Computed values

| Crystal | Space group | System | experimental value | Method | Result |
|---|---|---|---|---|---|
| trigonal rhodium zinc germanide (Rh2ZnGe2) | #164 | - | - | r2SCAN | volume per atom 15.5 Å³ per atom |
| hexagonal indium tantalum tungsten selenide (InTa2WSe6) | #174 | (0001) face | - | r2SCAN | electron work function 4.36 eV |
| trigonal Tl2Ge3S4 | #164 | - | - | r2SCAN+rVV10 | B0 38 GPa |
| trigonal copper cobalt telluride (CuCoTe2) | #156 | - | - | r2SCAN+rVV10 | net magnetization 0.11 Bohr magnetons per atom |
| tetragonal calcium magnesium beryllium telluride (CaMgBe2Te4) | #82 | - | - | HSE06 with spin-orbit coupling where it matters, at 300 K | valence-band DOS effective mass md* from HSE06 0.63 m₀ |
| tetragonal calcium yttrium platinum silicide (CaYPt4Si4) | #99 | - | - | r2SCAN | G-modulus 32 GPa; Young's modulus of elasticity 90 GPa |
| tetragonal calcium metaborate | #97 | - | CaB2O4 (calciborite, Pccn): density 2.89 g/cm³ (calculated from X-ray cell) | r2SCAN | volumetric mass density 2.44 g/cc; cohesive energy of the solid 6.28 eV per atom |
| rhombohedral Hf3C2As2 | #166 | - | - | r2SCAN | net magnetization 0.00 Bohr magnetons per atom |